DFT results

Y₃ScAg₆ (space group Amm2, No. 38) by r²SCAN -> average nearest-neighbor distance around Y (CN = 14) 3.273 Å